Relaxed structures from a DFT study of a Si vacancy near the interface of pseudomorphic Si0.5Ge0.5 on Si(001)

They can include metastable forms and reference structures, such as a clean host or a free molecule. Learned potentials proposed many of the starting structures, and made any amorphous part.

A periodic cell (Ge60Si179, charge +1, net moment 1 μB), relaxed in r2SCAN:
239
Lattice="12.174 0 0 0 12.174 0 0 0 33.1968" pbc="T T T"
Ge 7.899 0.595 0.7
Si 11.58 1.817 0.684
Si 3.036 3.022 0.736
Si 6.666 4.266 0.68
Ge 10.336 5.471 0.675
Ge 1.824 6.67 0.721
Si 5.454 7.965 0.692
Ge 9.107 9.161 0.709
Ge 0.617 10.308 0.705
Si 4.257 11.571 0.731
Ge 0.017 0.02 2.118
Si 3.646 1.208 2.117
Ge 7.244 2.454 2.116
Ge 10.99 3.629 2.107
Si 2.407 4.818 2.117
Ge 6.067 6.111 2.058
Ge 9.779 7.318 2.136
Si 1.221 8.497 2.129
Si 4.885 9.763 2.102
Si 8.474 10.962 2.133
Si 1.857 0.614 3.519
Si 5.439 1.793 3.523
Ge 9.122 3.043 3.527
Si 0.621 4.259 3.526
Ge 4.225 5.477 3.505
Ge 7.893 6.731 3.531
Si 11.63 7.881 3.524
Ge 3.052 9.149 3.514
Si 6.676 10.363 3.516
Ge 10.312 11.557 3.514
Si 6.078 0 4.905
Ge 1.22 2.429 4.946
Ge 4.859 3.622 4.946
Si 0.021 6.067 4.893
Si 3.645 7.307 4.906
Si 7.283 8.565 4.901
Ge 10.99 9.704 4.911
Si 2.463 11.005 4.909
Ge 9.722 1.214 4.995
Ge 8.493 4.875 4.968
Si 7.849 0.619 6.332
Ge 1.843 6.663 6.315
Ge 5.474 7.905 6.294
Ge 9.12 9.092 6.326
Ge 0.643 10.421 6.338
Si 4.265 11.598 6.282
Si 11.574 1.818 6.377
Si 3.035 3.058 6.366
Si 6.684 4.222 6.356
Ge 10.392 5.48 6.35
Ge 3.659 1.219 7.746
Si 7.264 2.418 7.721
Si 10.992 3.63 7.729
Si 2.465 4.854 7.749
Ge 1.206 8.527 7.738
Ge 4.854 9.779 7.702
Ge 8.552 10.99 7.726
Si 0.009 0.042 7.788
Ge 6.086 6.055 7.756
Si 9.722 7.282 7.76
Si 5.486 1.867 9.148
Ge 9.131 3.019 9.081
Si 7.927 6.695 9.127
Si 10.384 11.551 9.143
Si 1.824 0.626 9.162
Ge 0.632 4.243 9.158
Si 4.249 5.447 9.152
Ge 11.532 7.906 9.181
Ge 3.039 9.155 9.179
Ge 6.704 10.37 9.151
Si 4.841 3.647 10.539
Ge 8.526 4.874 10.524
Si 2.411 11.003 10.534
Ge 6.115 0.065 10.575
Ge 9.743 1.188 10.551
Si 1.273 2.425 10.575
Si 0.044 6.082 10.565
Ge 3.666 7.268 10.582
Ge 7.319 8.499 10.565
Si 10.922 9.755 10.555
Ge 0.597 10.37 11.934
Ge 4.223 11.608 11.949
Si 7.943 0.622 12.006
Ge 11.612 1.81 11.967
Si 3.062 3.057 11.964
Ge 6.677 4.224 11.955
Ge 10.387 5.493 11.951
Si 1.83 6.641 11.972
Si 5.498 7.886 11.968
Si 9.132 9.183 11.959
Ge 1.224 8.492 13.34
Ge 4.894 9.731 13.336
Si 3.659 1.264 13.353
Si 7.346 2.429 13.376
Ge 10.984 3.656 13.417
Si 2.45 4.858 13.376
Ge 6.069 6.081 13.414
Ge 9.702 7.342 13.369
Si 8.569 10.983 13.355
Si 12.17 12.159 13.381
Ge 1.84 0.622 14.739
Si 10.371 11.56 14.75
Ge 5.495 1.835 14.771
Si 9.118 3.071 14.773
Si 0.664 4.271 14.778
Si 4.233 5.462 14.808
Si 7.915 6.665 14.794
Ge 11.55 7.951 14.807
Ge 3.074 9.079 14.79
Ge 6.741 10.384 14.762
Ge 9.753 1.227 16.145
Si 6.099 0.009 16.192
Ge 1.261 2.457 16.216
Si 4.883 3.668 16.186
Si 8.53 4.866 16.173
Ge 0.027 6.075 16.195
Si 3.671 7.268 16.212
Ge 7.323 8.505 16.193
Si 10.95 9.797 16.195
Ge 2.449 10.954 16.191
Si 7.917 0.617 17.542
Si 6.702 4.272 17.544
Si 11.575 1.836 17.573
Si 3.131 3.034 17.611
Si 10.335 5.471 17.557
Si 1.864 6.693 17.589
Si 5.481 7.91 17.586
Si 9.153 9.15 17.574
Si 0.598 10.355 17.569
Si 4.298 11.57 17.565
Si 0.02 0.012 18.924
Si 7.323 2.433 18.92
Si 10.966 3.664 18.921
Si 2.467 4.856 18.942
Si 6.099 6.084 18.934
Si 9.754 7.318 18.919
Si 1.225 8.525 18.923
Si 8.52 10.995 18.934
Si 3.739 1.177 18.993
Si 4.878 9.77 18.956
Si 1.855 0.598 20.289
Si 9.138 3.079 20.268
Si 0.621 4.258 20.281
Si 4.294 5.429 20.297
Si 7.911 6.747 20.273
Si 11.576 7.913 20.286
Si 3.051 9.12 20.29
Si 6.696 10.443 20.299
Si 10.363 11.584 20.277
Si 5.619 1.7 20.363
Si 9.699 1.232 21.617
Si 1.21 2.423 21.634
Si 8.512 4.904 21.639
Si 0.006 6.084 21.641
Si 3.663 7.277 21.644
Si 10.954 9.748 21.634
Si 4.904 3.568 21.659
Si 7.28 8.595 21.656
Si 2.455 10.948 21.654
Si 7.818 0.622 22.884
Si 11.543 1.823 22.996
Si 3.038 3.025 22.999
Si 6.693 4.276 23.004
Si 10.344 5.487 22.995
Si 1.828 6.69 23.002
Si 5.47 7.921 23.004
Si 9.128 9.14 22.998
Si 0.608 10.345 22.999
Si 4.274 11.553 23.007
Si 7.262 2.415 24.319
Si 10.94 3.651 24.349
Si 8.446 10.982 24.292
Si 12.153 12.172 24.349
Si 3.644 1.2 24.351
Si 2.43 4.86 24.354
Si 6.076 6.096 24.364
Si 9.73 7.308 24.359
Si 1.209 8.519 24.358
Si 4.852 9.739 24.364
Si 1.808 0.606 25.714
Si 5.459 1.821 25.714
Si 9.114 3.019 25.694
Si 0.597 4.259 25.713
Si 4.249 5.475 25.719
Si 7.905 6.694 25.718
Si 11.553 7.915 25.717
Si 3.025 9.127 25.723
Si 6.677 10.347 25.713
Si 10.302 11.581 25.681
Si 9.717 1.212 27.073
Si 1.202 2.436 27.075
Si 4.859 3.648 27.077
Si 8.499 4.852 27.064
Si 12.159 6.085 27.076
Si 3.633 7.299 27.079
Si 7.293 8.521 27.076
Si 10.92 9.748 27.057
Si 2.417 10.958 27.073
Si 6.071 12.171 27.075
Si 7.893 0.605 28.439
Si 11.553 1.824 28.435
Si 3.031 3.043 28.436
Si 6.683 4.251 28.44
Si 10.331 5.463 28.428
Si 1.809 6.695 28.442
Si 5.462 7.907 28.43
Si 9.112 9.131 28.439
Si 0.583 10.358 28.421
Si 4.244 11.565 28.434
Si 12.169 0.002 29.798
Si 3.638 1.217 29.797
Si 7.288 2.426 29.807
Si 10.945 3.647 29.8
Si 2.426 4.87 29.8
Si 6.07 6.081 29.794
Si 9.716 7.295 29.79
Si 1.196 8.533 29.788
Si 4.854 9.734 29.786
Si 8.507 10.959 29.803
Si 11.546 7.912 31.142
Si 1.824 0.604 31.17
Si 5.455 1.826 31.169
Si 9.12 3.034 31.161
Si 0.608 4.25 31.157
Si 4.25 5.478 31.169
Si 7.889 6.693 31.158
Si 3.032 9.134 31.152
Si 6.672 10.347 31.153
Si 10.343 11.571 31.152
Si 9.757 1.219 32.524
Si 1.226 2.432 32.535
Si 4.838 3.648 32.54
Si 8.478 4.854 32.508
Si 12.17 6.088 32.488
Si 3.656 7.318 32.519
Si 7.269 8.522 32.514
Si 10.944 9.742 32.499
Si 2.461 10.956 32.53
Si 6.047 12.163 32.518

A periodic cell (Ge60Si179, charge +2), relaxed in r2SCAN:
239
Lattice="12.174 0 0 0 12.174 0 0 0 33.1968" pbc="T T T"
Ge 7.906 0.598 0.704
Si 11.587 1.823 0.684
Si 3.042 3.026 0.741
Si 6.673 4.267 0.682
Ge 10.341 5.473 0.678
Ge 1.827 6.673 0.725
Si 5.46 7.963 0.7
Ge 9.111 9.16 0.71
Ge 0.623 10.313 0.713
Si 4.263 11.574 0.738
Ge 0.02 0.025 2.121
Si 3.648 1.21 2.122
Ge 7.245 2.455 2.12
Ge 10.99 3.63 2.111
Si 2.408 4.82 2.121
Ge 6.07 6.109 2.064
Ge 9.779 7.318 2.141
Si 1.222 8.499 2.134
Si 4.887 9.763 2.107
Si 8.475 10.961 2.135
Si 1.858 0.616 3.523
Si 5.44 1.794 3.527
Ge 9.122 3.043 3.53
Si 0.622 4.26 3.53
Ge 4.225 5.477 3.509
Ge 7.894 6.73 3.536
Si 11.63 7.881 3.527
Ge 3.051 9.149 3.518
Si 6.676 10.364 3.519
Ge 10.313 11.558 3.514
Si 6.074 0 4.909
Si 0.016 6.067 4.897
Si 3.64 7.306 4.909
Si 7.278 8.565 4.905
Ge 10.985 9.703 4.914
Si 2.459 11.005 4.912
Ge 9.718 1.212 4.997
Ge 1.217 2.429 4.95
Ge 4.855 3.621 4.95
Ge 8.49 4.874 4.973
Si 7.844 0.617 6.333
Ge 1.838 6.661 6.319
Ge 5.467 7.905 6.297
Ge 9.115 9.092 6.328
Ge 0.638 10.419 6.339
Si 4.26 11.597 6.285
Si 11.569 1.815 6.379
Si 3.031 3.056 6.37
Si 6.679 4.221 6.36
Ge 10.387 5.478 6.353
Si 7.257 2.416 7.723
Si 10.985 3.627 7.731
Ge 1.195 8.524 7.741
Ge 4.843 9.778 7.706
Ge 8.542 10.989 7.729
Si 0 0.038 7.789
Ge 3.651 1.216 7.75
Si 2.456 4.851 7.753
Ge 6.074 6.053 7.758
Si 9.712 7.28 7.761
Si 5.478 1.865 9.15
Ge 9.124 3.017 9.082
Si 7.914 6.693 9.127
Si 10.374 11.548 9.145
Si 1.813 0.621 9.164
Ge 0.623 4.239 9.161
Si 4.239 5.443 9.156
Ge 11.52 7.902 9.183
Ge 3.027 9.152 9.182
Ge 6.692 10.367 9.152
Si 4.83 3.641 10.541
Ge 8.509 4.871 10.521
Si 2.395 10.998 10.539
Ge 6.101 0.061 10.577
Ge 9.732 1.185 10.554
Si 1.259 2.418 10.576
Si 0.027 6.077 10.565
Ge 3.65 7.263 10.584
Ge 7.304 8.496 10.567
Si 10.906 9.751 10.557
Ge 10.366 5.489 11.948
Ge 0.577 10.365 11.935
Si 7.93 0.618 12.007
Ge 11.598 1.806 11.972
Si 3.047 3.049 11.961
Ge 6.665 4.22 11.958
Si 1.813 6.637 11.971
Si 5.483 7.881 11.968
Si 9.116 9.179 11.961
Ge 4.209 11.603 11.951
Ge 1.204 8.487 13.341
Ge 4.876 9.725 13.336
Si 3.642 1.258 13.353
Si 7.331 2.421 13.379
Ge 10.955 3.656 13.416
Si 2.429 4.848 13.367
Ge 6.051 6.076 13.412
Ge 9.681 7.335 13.369
Si 8.551 10.978 13.357
Si 12.15 12.152 13.388
Ge 1.82 0.615 14.74
Ge 5.477 1.83 14.773
Si 9.097 3.06 14.784
Si 0.632 4.276 14.767
Si 4.209 5.451 14.796
Si 7.899 6.657 14.796
Ge 11.531 7.947 14.807
Ge 3.054 9.075 14.788
Ge 6.725 10.375 14.764
Si 10.348 11.554 14.761
Si 6.075 0 16.188
Ge 9.725 1.212 16.167
Ge 1.212 2.462 16.191
Si 4.857 3.666 16.175
Si 8.505 4.853 16.178
Ge 0.005 6.076 16.2
Si 3.648 7.251 16.194
Ge 7.308 8.494 16.188
Si 10.927 9.788 16.198
Ge 2.436 10.95 16.193
Si 6.674 4.255 17.549
Si 7.876 0.596 17.567
Si 11.555 1.827 17.587
Si 3.067 3.056 17.567
Si 10.316 5.456 17.561
Si 1.849 6.702 17.592
Si 5.453 7.886 17.561
Si 9.135 9.14 17.584
Si 0.58 10.353 17.573
Si 4.281 11.566 17.571
Si 3.65 1.217 18.918
Si 7.286 2.42 18.927
Si 10.933 3.646 18.933
Si 2.436 4.864 18.936
Si 6.084 6.078 18.924
Si 9.744 7.3 18.918
Si 1.207 8.538 18.934
Si 4.863 9.726 18.913
Si 8.498 10.968 18.944
Si 12.167 12.167 18.942
Si 1.849 0.603 20.308
Si 5.44 1.811 20.317
Si 9.102 3.038 20.291
Si 0.596 4.256 20.28
Si 4.261 5.475 20.286
Si 7.915 6.694 20.275
Si 11.571 7.903 20.289
Si 3.058 9.149 20.305
Si 6.654 10.334 20.317
Si 10.334 11.566 20.298
Si 9.703 1.212 21.643
Si 1.192 2.427 21.639
Si 8.515 4.875 21.644
Si -0.001 6.077 21.647
Si 3.648 7.301 21.639
Si 7.322 8.517 21.645
Si 10.973 9.739 21.636
Si 4.864 3.657 21.653
Si 2.479 10.966 21.673
Si 6.045 12.16 21.677
Si 7.866 0.603 23.029
Si 11.54 1.816 23.008
Si 3.042 2.998 22.984
Si 6.686 4.283 23.004
Si 10.344 5.475 23.004
Si 1.831 6.674 22.999
Si 5.468 7.955 22.982
Si 9.146 9.136 23.009
Si 0.644 10.35 23.011
Si 3.673 1.178 24.339
Si 4.861 9.781 24.339
Si 7.304 2.457 24.369
Si 10.951 3.65 24.363
Si 2.436 4.843 24.367
Si 6.079 6.115 24.37
Si 9.741 7.304 24.363
Si 1.212 8.504 24.36
Si 8.528 10.958 24.367
Si 12.165 12.167 24.36
Si 1.841 0.579 25.691
Si 5.484 1.802 25.7
Si 9.133 3.046 25.729
Si 0.607 4.254 25.718
Si 4.258 5.477 25.71
Si 7.912 6.705 25.72
Si 11.562 7.911 25.727
Si 3.033 9.165 25.689
Si 6.681 10.382 25.702
Si 10.348 11.566 25.733
Si 6.087 0.005 27.095
Si 9.739 1.219 27.089
Si 1.234 2.434 27.067
Si 4.858 3.645 27.07
Si 8.518 4.871 27.084
Si 12.172 6.086 27.083
Si 3.659 7.315 27.061
Si 7.285 8.524 27.07
Si 10.954 9.739 27.087
Si 2.43 10.958 27.088
Si 11.579 1.819 28.433
Si 3.046 3.04 28.438
Si 6.694 4.247 28.434
Si 10.345 5.478 28.443
Si 1.825 6.713 28.43
Si 5.469 7.915 28.433
Si 9.115 9.143 28.436
Si 0.604 10.352 28.446
Si 4.257 11.567 28.444
Si 7.914 0.612 28.451
Si 0.01 0.005 29.808
Si 3.65 1.218 29.808
Si 7.298 2.431 29.814
Si 10.966 3.651 29.798
Si 2.443 4.882 29.792
Si 6.072 6.077 29.791
Si 9.72 7.305 29.795
Si 1.215 8.532 29.804
Si 4.863 9.737 29.797
Si 8.516 10.962 29.812
Si 11.552 7.922 31.148
Si 1.835 0.608 31.179
Si 5.466 1.829 31.175
Si 9.136 3.037 31.159
Si 0.621 4.26 31.154
Si 4.258 5.48 31.172
Si 7.894 6.692 31.156
Si 3.045 9.134 31.166
Si 6.681 10.349 31.16
Si 10.354 11.574 31.158
Si 9.762 1.223 32.527
Si 1.236 2.441 32.537
Si 4.845 3.649 32.545
Si 8.486 4.855 32.508
Si -0.001 6.093 32.49
Si 3.664 7.318 32.529
Si 7.273 8.519 32.517
Si 10.952 9.747 32.507
Si 2.468 10.959 32.539
Si 6.054 12.165 32.525

A periodic cell (Ge60Si179, charge +2), relaxed in r2SCAN:
239
Lattice="12.174 0 0 0 12.174 0 0 0 33.1968" pbc="T T T"
Ge 7.906 0.602 0.697
Si 11.587 1.824 0.678
Si 3.042 3.03 0.735
Si 6.672 4.273 0.678
Ge 10.342 5.478 0.673
Ge 1.831 6.678 0.721
Si 5.462 7.971 0.693
Ge 9.114 9.169 0.707
Ge 0.625 10.318 0.706
Si 4.265 11.578 0.731
Ge 0.022 0.029 2.115
Si 3.65 1.215 2.116
Ge 7.247 2.46 2.113
Ge 10.993 3.635 2.103
Si 2.411 4.824 2.116
Ge 6.071 6.116 2.058
Ge 9.782 7.324 2.133
Si 1.225 8.505 2.128
Si 4.889 9.769 2.101
Si 8.477 10.969 2.131
Si 1.86 0.621 3.517
Si 5.442 1.799 3.521
Ge 9.125 3.049 3.523
Si 0.624 4.264 3.523
Ge 4.228 5.482 3.503
Ge 7.896 6.736 3.529
Si 11.632 7.887 3.52
Ge 3.054 9.155 3.512
Si 6.679 10.37 3.514
Ge 10.315 11.565 3.51
Si 6.076 0.005 4.903
Ge 1.22 2.434 4.944
Ge 4.86 3.627 4.945
Si 0.02 6.072 4.889
Si 3.644 7.312 4.903
Si 7.282 8.57 4.898
Ge 10.988 9.709 4.906
Si 2.461 11.01 4.907
Ge 9.721 1.22 4.993
Ge 8.494 4.88 4.964
Si 7.847 0.623 6.328
Ge 10.392 5.484 6.346
Ge 1.842 6.667 6.312
Ge 5.471 7.91 6.291
Ge 9.119 9.097 6.321
Ge 0.639 10.424 6.332
Si 4.262 11.603 6.279
Si 11.573 1.822 6.374
Si 3.034 3.062 6.364
Si 6.684 4.227 6.353
Ge 3.653 1.222 7.743
Si 7.261 2.422 7.717
Si 10.991 3.636 7.726
Si 2.462 4.858 7.747
Ge 1.2 8.53 7.734
Ge 4.845 9.782 7.699
Ge 8.545 10.993 7.722
Si 0.002 0.042 7.783
Ge 6.083 6.06 7.752
Si 9.718 7.287 7.756
Si 5.481 1.871 9.142
Ge 9.129 3.023 9.074
Si 4.245 5.451 9.148
Si 7.922 6.7 9.124
Ge 6.696 10.373 9.145
Si 10.377 11.552 9.14
Si 1.815 0.626 9.156
Ge 0.629 4.249 9.157
Ge 11.526 7.909 9.18
Ge 3.03 9.159 9.177
Ge 9.734 1.189 10.545
Si 4.834 3.648 10.532
Ge 8.519 4.875 10.515
Si 2.396 11.006 10.534
Ge 6.104 0.066 10.568
Si 1.264 2.424 10.567
Si 0.038 6.088 10.565
Ge 3.66 7.272 10.576
Ge 7.309 8.504 10.561
Si 10.909 9.755 10.556
Ge 6.669 4.227 11.946
Ge 10.374 5.495 11.947
Ge 0.581 10.374 11.937
Ge 4.213 11.61 11.943
Si 7.934 0.623 11.999
Ge 11.602 1.811 11.964
Si 3.05 3.057 11.953
Si 1.824 6.65 11.97
Si 5.489 7.889 11.964
Si 9.12 9.183 11.96
Si 3.647 1.266 13.343
Ge 1.218 8.502 13.343
Ge 4.882 9.735 13.33
Si 7.33 2.428 13.365
Ge 10.969 3.653 13.411
Si 2.434 4.855 13.359
Ge 6.058 6.081 13.403
Ge 9.688 7.336 13.367
Si 8.557 10.986 13.351
Si 12.147 12.164 13.389
Ge 1.832 0.625 14.738
Ge 5.481 1.838 14.765
Si 9.094 3.067 14.773
Si 0.645 4.279 14.77
Si 4.211 5.463 14.783
Si 7.896 6.662 14.794
Ge 11.54 7.954 14.797
Ge 3.072 9.093 14.796
Ge 6.733 10.379 14.756
Si 10.346 11.563 14.765
Si 6.085 0.008 16.175
Ge 9.719 1.24 16.166
Ge 1.228 2.457 16.201
Si 4.857 3.676 16.16
Si 8.513 4.854 16.172
Ge 0.006 6.076 16.187
Si 3.651 7.256 16.189
Ge 7.316 8.502 16.183
Si 10.946 9.793 16.184
Ge 2.442 10.976 16.205
Si 7.857 0.608 17.586
Si 11.554 1.837 17.583
Si 3.111 3.052 17.6
Si 6.657 4.263 17.551
Si 10.311 5.465 17.556
Si 1.842 6.701 17.575
Si 5.455 7.899 17.551
Si 9.156 9.148 17.561
Si 0.591 10.361 17.57
Si 4.317 11.593 17.592
Si 0.02 0.017 18.921
Si 7.256 2.444 18.924
Si 10.916 3.653 18.919
Si 2.426 4.867 18.927
Si 6.083 6.093 18.916
Si 9.745 7.312 18.91
Si 1.213 8.527 18.917
Si 4.869 9.731 18.912
Si 8.534 10.968 18.917
Si 3.733 1.235 18.962
Si 1.878 0.622 20.284
Si 9.071 3.048 20.296
Si 0.587 4.255 20.279
Si 4.274 5.433 20.27
Si 7.907 6.727 20.265
Si 11.567 7.911 20.278
Si 3.046 9.121 20.271
Si 6.686 10.392 20.257
Si 10.359 11.586 20.284
Si 6.064 0.042 21.616
Si 9.736 1.231 21.639
Si 1.212 2.434 21.634
Si 4.897 3.604 21.617
Si 8.518 4.902 21.638
Si 0 6.087 21.637
Si 3.657 7.285 21.637
Si 7.299 8.553 21.641
Si 10.954 9.745 21.629
Si 2.43 10.947 21.636
Si 7.891 0.648 22.973
Si 11.562 1.834 23
Si 3.06 3.02 22.968
Si 6.704 4.244 22.976
Si 10.35 5.488 22.998
Si 1.829 6.692 22.991
Si 5.477 7.92 22.983
Si 9.129 9.146 22.991
Si 0.601 10.351 22.995
Si 4.246 11.601 22.972
Si 2.452 4.872 24.343
Si 6.074 6.088 24.344
Si 4.879 9.754 24.339
Si 8.501 10.967 24.341
Si 12.168 0.006 24.355
Si 3.645 1.224 24.367
Si 7.307 2.446 24.371
Si 10.956 3.661 24.357
Si 9.737 7.314 24.354
Si 1.216 8.526 24.35
Si 1.816 0.617 25.72
Si 5.476 1.833 25.718
Si 9.138 3.05 25.725
Si 0.617 4.263 25.705
Si 4.263 5.477 25.712
Si 7.913 6.691 25.704
Si 11.564 7.922 25.714
Si 3.041 9.148 25.698
Si 6.69 10.359 25.711
Si 10.334 11.582 25.706
Si 6.082 0.007 27.078
Si 9.738 1.223 27.085
Si 1.216 2.447 27.079
Si 4.872 3.657 27.082
Si 8.521 4.874 27.081
Si 0.005 6.096 27.071
Si 3.652 7.317 27.062
Si 7.296 8.521 27.065
Si 10.945 9.749 27.069
Si 2.432 10.966 27.071
Si 7.907 0.614 28.439
Si 11.568 1.834 28.441
Si 3.044 3.054 28.439
Si 6.697 4.263 28.443
Si 10.352 5.483 28.435
Si 1.828 6.711 28.431
Si 5.474 7.914 28.427
Si 9.122 9.134 28.431
Si 0.604 10.362 28.427
Si 4.256 11.572 28.435
Si 0.01 0.01 29.799
Si 3.648 1.225 29.798
Si 7.298 2.434 29.807
Si 10.958 3.658 29.801
Si 2.44 4.885 29.796
Si 6.079 6.089 29.796
Si 9.731 7.309 29.795
Si 1.213 8.54 29.791
Si 4.865 9.741 29.785
Si 8.514 10.963 29.798
Si 11.56 7.925 31.145
Si 10.353 11.576 31.147
Si 1.835 0.612 31.171
Si 5.465 1.834 31.168
Si 9.13 3.044 31.159
Si 0.62 4.264 31.155
Si 4.26 5.488 31.17
Si 7.9 6.702 31.157
Si 3.045 9.14 31.155
Si 6.682 10.353 31.152
Si 9.763 1.225 32.519
Si 1.235 2.443 32.532
Si 4.845 3.655 32.539
Si 8.485 4.862 32.506
Si 0.004 6.098 32.489
Si 3.665 7.326 32.522
Si 7.278 8.529 32.514
Si 10.954 9.753 32.5
Si 2.47 10.964 32.53
Si 6.055 12.17 32.516
